Formula  Space group  Case  Method  Remark  Result
reidite (ZrSiO4)  I41/a  n-type carriers  r2SCAN + spin-orbit coupling  The electrons are so heavy that they may hop rather than move in bands, which the calculation assumes  thermopower at 600 K for a doping level of 1e+18 cm⁻³ -857 μV/K; thermopower at 600 K for a doping level of 1e+19 cm⁻³ -658 μV/K; thermopower at 600 K for a doping level of 1e+20 cm⁻³ -460 μV/K; thermopower at 600 K for a doping level of 1e+21 cm⁻³ -262 μV/K
Bi3AlO6  Cmc21  positive charge carriers (holes)  r2SCAN + spin-orbit coupling  -  thermopower at 600 K for a doping level of 1e+18 cm⁻³ 796 μV/K; thermopower at 600 K for a doping level of 1e+19 cm⁻³ 597 μV/K; thermopower at 600 K for a doping level of 1e+20 cm⁻³ 400 μV/K; thermopower at 600 K for a doping level of 1e+21 cm⁻³ 211 μV/K
ZnGa4As4S  R3m  n-type carriers  HSE06 + spin-orbit coupling  -  thermopower at 600 K for a doping level of 1e+18 cm⁻³ -294 μV/K; thermopower at 600 K for a doping level of 1e+19 cm⁻³ -148 μV/K; thermopower at 600 K for a doping level of 1e+20 cm⁻³ -109 μV/K
La2MgO4  I4/mmm  electrons  r2SCAN + spin-orbit coupling  -  thermopower at 600 K for a doping level of 1e+18 cm⁻³ -513 μV/K; thermopower at 600 K for a doping level of 1e+19 cm⁻³ -317 μV/K; thermopower at 600 K for a doping level of 1e+20 cm⁻³ -138 μV/K
NH4CsF2  Pnma  n-type carriers  HSE06 + spin-orbit coupling  -  thermopower at 600 K for a doping level of 1e+18 cm⁻³ -498 μV/K; thermopower at 600 K for a doping level of 1e+19 cm⁻³ -302 μV/K; thermopower at 600 K for a doping level of 1e+20 cm⁻³ -128 μV/K
BaSr2Te3  P-3m1  n-type carriers  r2SCAN + spin-orbit coupling  -  thermopower at 600 K for a doping level of 1e+18 cm⁻³ -576 μV/K; thermopower at 600 K for a doping level of 1e+19 cm⁻³ -379 μV/K; thermopower at 600 K for a doping level of 1e+20 cm⁻³ -191 μV/K; thermopower at 600 K for a doping level of 1e+21 cm⁻³ -54 μV/K
ordered BaZr0.25Ti0.75O3  I4mm  positive charge carriers (holes)  HSE06 + spin-orbit coupling  -  thermopower at 600 K for a doping level of 1e+18 cm⁻³ 726 μV/K; thermopower at 600 K for a doping level of 1e+19 cm⁻³ 527 μV/K; thermopower at 600 K for a doping level of 1e+20 cm⁻³ 331 μV/K; thermopower at 600 K for a doping level of 1e+21 cm⁻³ 151 μV/K
calcite CaCO3  -  positive charge carriers (holes)  r2SCAN + spin-orbit coupling  -  thermopower at 600 K for a doping level of 1e+18 cm⁻³ 830 μV/K; thermopower at 600 K for a doping level of 1e+19 cm⁻³ 632 μV/K; thermopower at 600 K for a doping level of 1e+20 cm⁻³ 434 μV/K; thermopower at 600 K for a doping level of 1e+21 cm⁻³ 237 μV/K
AuInSnS3  Cmcm  electrons  r2SCAN + spin-orbit coupling  The undoped crystal's own electrons and holes change the coefficient by 10 μV/K or more up to 10¹⁸ per cm³ at 900 K, and the second set's often at heavier doping and lower temperature too. Those values hang on the gap, and on giving electrons and holes the same relaxation time. r2SCAN usually makes a gap too narrow. HSE06 gives these bands a gap of 1.26 eV  thermopower at 600 K for a doping level of 1e+18 cm⁻³ -625 μV/K; thermopower at 600 K for a doping level of 1e+19 cm⁻³ -428 μV/K; thermopower at 600 K for a doping level of 1e+20 cm⁻³ -235 μV/K; thermopower at 600 K for a doping level of 1e+21 cm⁻³ -82 μV/K
Ag2AuAsS4  I-4  holes  HSE06 + spin-orbit coupling  -  thermopower at 600 K for a doping level of 1e+18 cm⁻³ 711 μV/K; thermopower at 600 K for a doping level of 1e+19 cm⁻³ 515 μV/K; thermopower at 600 K for a doping level of 1e+20 cm⁻³ 331 μV/K; thermopower at 600 K for a doping level of 1e+21 cm⁻³ 165 μV/K
Te2SeO7  Pmn21  positive charge carriers (holes)  r2SCAN + spin-orbit coupling  -  thermopower at 600 K for a doping level of 1e+18 cm⁻³ 663 μV/K; thermopower at 600 K for a doping level of 1e+19 cm⁻³ 465 μV/K; thermopower at 600 K for a doping level of 1e+20 cm⁻³ 270 μV/K; thermopower at 600 K for a doping level of 1e+21 cm⁻³ 94 μV/K
Rb2PaF7  C2/c  electrons  HSE06 + spin-orbit coupling  The electrons are so heavy that they may hop rather than move in bands, which the calculation assumes  thermopower at 600 K for a doping level of 1e+18 cm⁻³ -876 μV/K; thermopower at 600 K for a doping level of 1e+19 cm⁻³ -678 μV/K; thermopower at 600 K for a doping level of 1e+20 cm⁻³ -480 μV/K; thermopower at 600 K for a doping level of 1e+21 cm⁻³ -280 μV/K